DFT results

formula, space group, method, remark, result
tetragonal Y₃Rh₂, I4/mcm, r²SCAN, -, average Bader volume of Y 16.8 Å3; average Bader volume of Rh 31.8 Å3
orthorhombic LiMnFeO₄, Imma, r²SCAN+U, -, spontaneous magnetization 0.33 T
CaCo2Si2N, I4/mmm, r²SCAN, -, average Bader volume of Ca 12.6 Å3; average Bader volume of Co 14.8 Å3; average Bader volume of Si 11.2 Å3; average Bader volume of N 16.5 Å3
orthorhombic Ti₆AlSb, Amm2, r²SCAN, -, closest Ti–Ti contact distance 2.77 Å; minimum Ti–Al interatomic distance 2.81 Å; minimum Ti–Sb interatomic distance 2.84 Å
hexagonal Y₃CuGa₃Sn₂, P6̄2m, r²SCAN, "metallic, and in good metals electrons carry most of the heat", B/G 1.91; longitudinal acoustic velocity 4.36 km/s; transverse speed of sound 2.42 km/s; Debye-averaged speed of sound 2.69 km/s; Debye temperature (ΘD) 287 K; theoretical minimum κL 0.65 W m-1 K-1
orthorhombic Ca₃BiP, Pmmn, HSE, -, computed min. direct gap 1.21 eV; computed band gap including spin-orbit coupling 0.85 eV; computed smallest direct gap including spin–orbit coupling (SOC) 0.87 eV
PbMgCd2F8, P2/m, r²SCAN, -, volume 15 Å³ per atom
monoclinic Ba₂Ni₃Al₉, C2/c, r²SCAN, -, volume 18 Å³ per atom